First-principles data

Compound, Symmetry, Method, Remark, top zone-centre optical mode [1/cm]
Fe₂SrOS₂, Pmmn, SevenNet-0 (machine-learned potential), without LO-TO splitting, 530